Simulation summary

gas-phase reaction WCl(NMe2)5 → WCl(NMe2)4 + NMe2 by PBE0-D3(BJ) (remark: not checked against measurements) -> DH_298 (bond dissociation enthalpy) 173.3 kJ/mol, reaction entropy at 298 K and 1 bar 222 J/(mol K)
the gas-phase reaction CH3CH2OH + cyclo[OSiH2OSiH2] → CH3CH2OSiH2OSiH2OH, second reactant: a molecular model of a siloxane ring of two Si; surface modeled: silica by CCSD(T)//ωB97X-D3(BJ) (remark: not checked against measurements) -> enthalpy barrier at 298 K with respect to the free reactants on the singlet potential energy surface 23.3 kJ/mol
amorphous InGaZnO_x (In/Ga/Zn molar ratio 4/1/1), Zn atom (bonded to 4 O at 1.87 to 2.09 Å), defect-free, melt-quenched sample 4 by DFT-r2SCAN (remark: such values missed their lab check; a learned potential made the glass) -> zinc-67 quadrupolar coupling C_Q 33.3 MHz, EFG tensor asymmetry 0.69
amorphous TiO₂ surface bearing 4.1 OH groups per nm², tetrakis(dimethylamido)hafnium adsorbed on a full inhibitor layer of ethanol (bound by EtOH + OH* → C2H5O* + H2O; 4.1 per nm²), in-plane cell area 1.46 nm² by rev-vdW-DF2//r2SCAN+rVV10 (remark: not checked against measurements; one patch of a glass that a learned potential made) -> adsorption energy for molecular (undissociated) adsorption, negative if favourable -1.34 eV
the gas-phase dissociative electron attachment e⁻ + ScH2 → ScH⁻ + H by B2GP-PLYP-D3(BJ)//ωB97X-D3(BJ) (remark: not checked against measurements) -> Eth (thermochemical, 0 K) 2.07 eV
amorphous Si2N2O with 1.7 NH2, 3.4 OH and 3.4 NH per nm², Mo(CO)6 adsorbed, 1.18 nm² cell by transition-state theory on HSE06-D3(BJ)//r2SCAN+rVV10 (remark: not checked against measurements; one patch of a glass that a learned potential made; the slab has a lower form) -> Arrhenius parameter Ea of molecular desorption at 250 °C 0.58 eV, common logarithm of k_des in s⁻¹ for the molecularly adsorbed species leaving intact at 150 °C 9.9, common logarithm of k_des in s⁻¹ for the molecularly adsorbed species leaving intact at 250 °C 11.3, common logarithm of k_des in s⁻¹ for the molecularly adsorbed species leaving intact at 350 °C 12.2, common logarithm of k_des in s⁻¹ for the molecularly adsorbed species leaving intact at 450 °C 12.8
amorphous Si-O-C network in which 9% of the atoms are C and none are H (model stoichiometry Si₄₂C₁₀O₆₄), one Ar atom, at the migration bottleneck of one glass model, inside a ring with 10 Si, 1 C and 9 O members, centred 2.33 Å from the nearest atom before gas insertion, tightest contact 2.57 Å from guest Ar to host O by r2SCAN+rVV10 (remark: not checked against measurements; the glass is a bond-switching model) -> Ea for permeation (highest transition state on the easiest route through the glass vs. the free gas) 0.90 eV, ETS − E_min for diffusion (TS: highest point of the easiest path through the glass, min: lowest-energy site) 1.17 eV, zero-point contribution to the permeation barrier 0.02 eV
a-MoO₃ with 4.1 OH/nm² (Mo native oxide model), reaction [C2H3O2]* + Hf(NMe2)4 → NMe2* + [C2H3O2]Hf(NMe2)3* (Hf(NMe2)4 = tetrakis(dimethylamido)hafnium) at a full inhibitor layer of acetic acid (bound by AcOH + OH* → C2H3O2* + H2O; 4.1 per nm²), in-plane cell area 1.46 nm² by rev-vdW-DF2//r2SCAN+rVV10 (remark: not checked against measurements; a lower path may exist; from a constrained structure, not a true saddle; includes a rearrangement of the surface; one patch of a glass that a learned potential made; the reference layer relaxed to a lower form) -> ΔE‡ (from the adsorbed state) 0.25 eV